First-principles data

Cu3Au-type Ni3Sn | DFT-LDA | average DOS within approximately ±0.2 eV of the Fermi level 0.706 states/eV per atom | average Fermi velocity 1.413 10⁵ m/s
TiNb2CN2 (Amm2) | r²SCAN | average DOS within approximately ±0.2 eV of the Fermi level 0.682 states/eV per atom | isotropically averaged Drude plasma energy 3.994 eV | direction-averaged ρλ 10.41 10⁻¹⁶ Ω m²
Pt3Li2 (P-3m1), at the lattice parameters of Pt3Ag2 | r2SCAN+SOC | average DOS within approximately ±0.2 eV of the Fermi level 0.390 states/eV per atom
In2AlGaTe4 (I-42m) | GGA-PBEsol | average DOS within approximately ±0.2 eV of the Fermi level 0.145 states/eV per atom
In3B2NAs4 (R3m) | vdW-DF-cx | average DOS within approximately ±0.2 eV of the Fermi level 0.151 states/eV per atom
BaZn3Al4 (P4/mmm), at the lattice parameters of CaZn3Al4 | GGA-PBEsol | average DOS within approximately ±0.2 eV of the Fermi level 0.315 states/eV per atom
CaAg5 (P6/mmm) | HSE | average DOS within approximately ±0.2 eV of the Fermi level 0.304 states/eV per atom
NbNi2 (Immm), +3.6% (001) biaxial strain, out-of-plane dimension fixed | LDA (VWN) | average DOS within approximately ±0.2 eV of the Fermi level 0.779 states/eV per atom | average Fermi velocity 3.396 10⁵ m/s
Y3Co2Ga (P4/mmm), -2.25% (001) biaxial strain, out-of-plane dimension fixed | HLE17 | average DOS within approximately ±0.2 eV of the Fermi level 0.512 states/eV per atom | spin polarization near E_F -6.32 % | largest local spin magnetic moment μ_spin 1.449 μB
PtIrSi (P4/nmm), on the lattice of PtNiSi | HISS+SOC | average DOS within approximately ±0.2 eV of the Fermi level 0.296 states/eV per atom
IrRuCu2Al4 (P3m1) | HSE | average DOS within approximately ±0.2 eV of the Fermi level 0.373 states/eV per atom
K2MnI5Br (I4mm) | DFT-LDA | average DOS within approximately ±0.2 eV of the Fermi level 0.361 states/eV per atom | spin polarization near E_F 26.95 % | largest local spin magnetic moment μ_spin 3.576 μB